diamond cubic Si (Fd-3m), Ag on a lattice site (Ag_Si), charge -1, spin 1, about C3v symmetry, nucleus: Ag with 4 Si at 2.41 to 2.46 Å, part of the defect and with the most spin by HSE06 hybrid DFT (remark: transition-metal guests' couplings missed their lab check; the ground state is unsure; the orbital term is left out, and may be large) → (A∥ − A_iso)/2 for ¹⁰⁷Ag 8.80 MHz